Simulation summary

Calculations on H2 adsorbed on a full inhibitor layer of benzenethiol (bound by PhSH + NH2* → C6H5S* + NH3; 3.4 per nm²) on a-Si3N4 with 4.3 NH2/nm² and 4.3 NH/nm² (1.16 nm² surface unit cell, gas-phase pressure of 10 Pa) with transition-state theory on optB88-vdW//r2SCAN+rVV10 (remark: r2SCAN+rVV10 missed its lab check on layers' densities and losses; one patch of a glass that a learned potential made; the slab has a lower form) yield a log10 of the equilibrium fractional coverage by the intact molecule, ignoring reactions (250 °C) of -7.4.
With PBEsol, we obtain for the band of the Si-N stretch of NH2 bonded to Si (mixed with the motion of the slab's own bonds; one mode per cell) at the reacting site after the step NH3(g) → NH2* + H* (at two bonded surface atoms (bare Si and bare Si)) on otherwise hydrogen-covered silicon (110) face (lateral cell size 1.3 nm²) (remark: not checked against measurements; the product may have lower forms; rough, from few k-points) an infrared intensity (per cell, summed over both in-plane directions) of 52 km/mol.
Calculations on the (110) APB in cubic ZnTe in F-43m (translated parallel to the fault from the ideal position, stretched 3% perpendicular to it at constant stress, mechanical work included) with LDA on r2SCAN geometries (remark: not checked against measurements) yield a fault energy of 1093 mJ/m².
With r2SCAN, we obtain for a Zn atom (bonded to 5 O; to 4 O without the defect; 2.75 Å from the defect) at interstitial H (charge -1; as a hydroxyl; nearest metals Ga at 2.2 Å, Ga at 2.5 Å, Ga at 2.7 Å, Zn at 2.8 Å and In at 3.0 Å) in amorphous InGaZnO4 (remark: not checked against measurements; a learned potential made the glass; metals trap two of the electrons, and in HSE06 such forms are almost never as stable as charge +1; includes a lasting rearrangement of the glass; without the cell's charged background, about 0.2 eV higher per unit of positive charge; with the core hole its sign may differ) an initial-state Zn 1s binding-energy shift (relative to its element's mean in the defect-free film) of -0.92 eV and an initial-state Zn 1s binding-energy shift (relative to the same atom without the defect) of -0.63 eV.
Calculations on an O atom (bonded to 2 In, 1 Ga and 1 Zn; to 2 In and 1 Ga without the defect; 3.04 Å from the defect) at an O vacancy holding two H (charge 0; as two H on metals; the missing O was bonded to 2 In, 1 Ga and 1 Zn; nearest metals Zn at 1.9 Å, Ga at 2.1 Å, In at 2.5 Å, In at 3.1 Å and In at 3.6 Å) in amorphous In-Ga-Zn oxide (In:Ga:Zn = 3:2:1) with HSE06 on r2SCAN geometries (remark: such values missed their lab check; a learned potential made the glass) yield a quadrupole coupling C_Q of ¹⁷O of 3.84 MHz.
Calculations on [Fe(C2H6NO)(H2O)4]²⁺ in aqueous solution (octahedral, sextet, ligand bound by 1 alcohol O and 1 amine N; ligand, in any protonation state: ethanolamine) with ωB97M-V/SMD//B3LYP-D4 with no outer waters yield a Wiberg bond order from Fe to the ligand's alcohol O of 0.72, a Wiberg bond order from Fe to the ligand's amine N of 0.28, a lowest Wiberg bond order from Fe to water of 0.17 and a highest Wiberg bond order from Fe to water of 0.21.
Calculations on the reaction of adsorbed H2O with adsorbed O to give 2 adsorbed OH on Mo(321) with harmonic transition-state theory on rev-vdW-DF2 (remark: this method missed its lab check on barriers; no saddle, as the path falls straight to the products) yield a log10 of the forward rate constant in s⁻¹ (200 °C, per site at unit coverages) of 12.7, a log10 of the forward rate constant in s⁻¹ (300 °C, per site at unit coverages) of 12.5, a log10 of the forward rate constant in s⁻¹ (400 °C, per site at unit coverages) of 12.3 and a log10 of the backward rate constant in s⁻¹ (300 °C, per site at unit coverages) of 4.7.
With r2SCAN, we obtain for Cl on O's site in amorphous Ga-Zn oxide (Ga:Zn = 1:2) (charge -1, as a chloride ion, with two electrons trapped near it, with Cl bonded to Zn at 2.44 Å, Zn at 2.50 Å, Zn at 2.54 Å, Zn at 2.76 Å) (remark: a learned potential made the glass; in a larger cell the conduction band may take its electrons; the ion has left its site, so it's more like an interstitial near a neutral vacancy) a highest harmonic wavenumber of the defect's atoms, with the host held of 228 cm-1 and a Bader charge of that Cl of -0.69 e.
With HSE06-D3(BJ) on r2SCAN+rVV10 geometries, we obtain for a 3-layer stack of H-MoTe2 in AbA CaC AcA stacking (site order: bottom to top, uppercase = anion) (remark: not checked against measurements) an electrostatic potential step (vacuum above minus below) of 51.3 mV and an out-of-plane 2D polarization (positive upward) of 0.454 pC/m.
With r2SCAN+rVV10, we obtain for the reaction SnH3* → SnH* + H2(g) (elimination from an adsorbed fragment; the group's H leaves with one of its own H atoms) at the two atoms of one dimer (Ge-SnH3 and Ge-H) on H/Ge(001)-(2×1), H-covered everywhere but the reaction site (2.56 nm² slab cell) (remark: the surface rearranged as it relaxed) a H-H distance at the transition state (a bond that the reaction forms) of 1.27 Å, a Sn-H distance at the transition state (a bond that the reaction breaks, shorter of two) of 1.85 Å, a Sn-H distance at the transition state (a bond that the reaction breaks, longer of two) of 1.98 Å and a lower bound on the transition state's imaginary frequency of 993 cm-1.
With RPBE ΔSCF on r2SCAN+rVV10 geometries, we obtain for an F atom (in HF, which has no bond to the surface; bonded to H; donating an H bond to O) of reacted ClF3 (split into Cl (on Ti), 2 × F (on Ti) and HF (with H from the slab, with no bond to the surface)) on TiN(111) covered by 2/3 ML O + 1/3 ML OH, both on the N sites that continue the bulk lattice (at a coverage of 1.08/nm²) (remark: not checked against measurements; an idealized termination; other products may be lower) a core-level F 1s binding-energy shift (relative to F bonded to Cl in gaseous ClF3, the mean over its unlike such atoms, after adding the adsorbate-free surface's work function) of -4.06 eV.
Calculations on cleavage of the MoI2–O bond in gas-phase MoOI2 with CCSD(T)//ωB97X-D3(BJ) (remark: not checked against measurements; some of this molecule's thresholds have a large triples correction) yield a bond dissociation energy at 0 K of 6.73 eV.
Calculations on the gas-phase reaction Al(CH3CH(CH2)CH3)Br2 → Al(CH3)Br2 + CH3CHCH2 with r2SCAN+rVV10//PBE0-D3(BJ) (remark: not checked against measurements) yield a reaction enthalpy at 298 K of 83.1 kJ/mol.
With harmonic transition-state theory on RPBE//rev-vdW-DF2, we obtain for the reaction SiCl2CH3* → CH3* + SiCl2* on Ru(0001) a log10 of the forward rate constant in s⁻¹ (200 °C) of 4.6, a log10 of the forward rate constant in s⁻¹ (300 °C) of 5.9, a log10 of the forward rate constant in s⁻¹ (400 °C) of 6.9 and a log10 of the backward rate constant in s⁻¹ (300 °C, per site at unit coverages) of 5.7.
Calculations on an adlayer of MoCp on Si-terminated hexagonal MoSi2(10-11) (1.78 nm² cell) with optB88-vdW//rev-vdW-DF2 (remark: not checked against measurements; the surface itself rearranges; at best metastable in rev-vdW-DF2; may be far too high, as forms that rebuild the surface were set aside) yield a mean formation energy per adsorbate (5.6 per nm², against Mo(s), CH4(g) and H2(g)) of 5.87 eV.
With rev-vdW-DF2//r2SCAN+rVV10, we obtain for the reaction PH3(g) + CH3* → PH2* + CH4(g) (exchange with a surface group; the molecule's H atom bonds to the surface group's C atom, and the rest of the molecule stays on the surface) at a surface Ga atom on otherwise clean (2×4)-reconstructed (001) surface of GaP with mixed dimers (adjacent P-H group, surface supercell of 2.36 nm²) (remark: not checked against measurements) an activation barrier (from the adsorbed state) of 1.79 eV, a transition-state energy (relative to the separated reactants) of 1.24 eV and a reverse barrier (from the adsorbed products) of 2.11 eV.
Calculations on the aqueous cleavage of the Ge-Sn bond of GeF3-SnH3 (a cluster model of GeSn) by water (3 further explicit waters, in pure water, associative path) with PBE0-D3(BJ)/SMD//B3LYP-D4 (remark: this method missed its lab check) yield a Gibbs energy of the reactant complex relative to the separated reactants (25 °C) of 22.4 kJ/mol, a Gibbs energy of the first intermediate relative to the separated reactants (adduct, 25 °C) of 44.1 kJ/mol, a Gibbs energy of the second transition state relative to the separated reactants (Ge-Sn breaks and 2 H transfers, 25 °C) of 162.8 kJ/mol, a Gibbs energy of the second intermediate relative to the separated reactants (with the bond broken and a new group on the center, 25 °C) of 152.0 kJ/mol, a Gibbs energy of the third transition state relative to the separated reactants (H transfer, 25 °C) of 162.1 kJ/mol and a Gibbs energy of the product complex relative to the separated reactants (25 °C) of 47.6 kJ/mol.
With PBEsol on rescaled r2SCAN geometries, we obtain for interstitial O paired with Ti substituting for Al in cubic Al in Fm-3m (supercell, N_sites = 108) (remark: not checked against measurements; takes r2SCAN's k-mesh correction, which is too large for this functional; the interaction reaches far, so further shells and periodic images may matter) a binding energy (of the most stable configuration found, positive if they attract) of 0.108 eV.
Calculations on methylsilane adsorbed on clean Si0.5Ge0.5(100)-p(2×2) with buckled dimers (lateral cell area: 1.22 nm²) with r2SCAN+rVV10 (remark: one random arrangement of the alloy) yield a shortest distance from the molecule's H to the surface's Si of 1.76 Å and an elongation of the molecule's most stretched Si-H bond on adsorption of 5 %.
With PBEsol ΔSCF on r2SCAN+rVV10 geometries, we obtain for a surface Al atom (bonded to 6 Ru and 4 Al, and to Al of the adsorbate; 0.1 Å below the adsorbate-free surface's top heavy atom) beside intact adsorbed AlCl3 on bare RuAl (110) substrate (at a coverage of 1.00/nm²) (remark: its lab check passed, but had no case like this; at best metastable, as a reacted form is lower) a core-level Al 2p3/2 binding-energy shift (relative to the substrate's own line) of 0.25 eV.
Calculations on the aqueous cleavage of the Si-N bond of Si(NH2)F2-NH2 (a cluster model of silicon nitride) by HF (3 further explicit waters, etchant at 1 mol/L, associative path) with r2SCAN-D4/SMD//B3LYP-D4 (remark: this method missed its lab check) yield a Gibbs energy of the reactant complex relative to the separated reactants (25 °C) of 23.2 kJ/mol, a Gibbs energy of the first transition state relative to the separated reactants (Si-O forms and H transfer, 25 °C) of 33.3 kJ/mol, a Gibbs energy of the first intermediate relative to the separated reactants (adduct, 25 °C) of 2.1 kJ/mol, a Gibbs energy of the second transition state relative to the separated reactants (2 H transfers, 25 °C) of 7.1 kJ/mol, a Gibbs energy of the second intermediate relative to the separated reactants (adduct, 25 °C) of -28.1 kJ/mol and a Gibbs energy of the third transition state relative to the separated reactants (2 H transfers, 25 °C) of -29.8 kJ/mol.
Calculations on the net ALD reaction W(CH3)6(g) + 2 SiH4(g) → WSi2(s) + 6 CH3(g) + 4 H2(g) with RPBE//rev-vdW-DF2 (remark: this method missed its lab check, putting depositions too far uphill) yield an electronic reaction energy of 5.50 eV, a reaction free energy with each gas at 1 bar (200 °C) of 0.19 eV, a reaction free energy with each gas at 1 bar (300 °C) of -0.77 eV and a reaction free energy with each gas at 1 bar (400 °C) of -1.73 eV.
Calculations on one impact of a neutral 15 eV Ar atom on rearranged form of amorphous SiO2 with F (incident along the normal, aimed at a point 0.1 Å from the highest Si atom, on a line that passes 0.89 Å from F 0.8 Å above the top and 0.10 Å from Si 0.4 Å below the top, slab at 0 K, at the moment of the greatest force on the projectile) with RPBE on r2SCAN geometries (remark: not checked against measurements; one trajectory, not a mean; a learned potential made the glass) yield a potential energy (relative to the slab at rest and the projectile far away) of 4.86 eV.
With RPBE//rev-vdW-DF2, we obtain for the elementary step SiCH3* + * → CH3* + Si* on W(110) (remark: not checked against measurements) a reaction energy (each species adsorbed separately) of 0.36 eV.